Computed values

GFN1-xTB (tight binding) predicts that trigonal Ga₂AlPAs₂ (P3m1, trigonal) has a B_0 of 60 GPa.

PBEsol gives BaSrPBr (R3m) a B_0 of 30 GPa.

rVV10 gives monoclinic In₃GaSb₄Se₄ (Cm, monoclinic) a B_0 of 22 GPa.

HSE06 predicts that hexagonal NbMoPt₆ intermetallic (P6̄m2, hexagonal) has a B_0 of 288 GPa.

PBEsol predicts that orthorhombic Sc₃IrGa₂AlGe₂ (Amm2, orthorhombic) has a B_0 of 115 GPa.

r²SCAN gives tetragonal Hf₂MnRh intermetallic (P4/mmm, tetragonal) a B_0 of 189 GPa.

PBEsol gives monoclinic cesium telluride Cs₂Te₅ (C2/m, monoclinic) a B_0 of 18 GPa.

SevenNet-0+D3(BJ) (machine-learned potential) gives orthorhombic potassium aluminum fluoride KAl₂F₇ (Cmmm, orthorhombic) (remark: doubtful: the cell is unstable against strain in DFT) a B_0 of 104 GPa.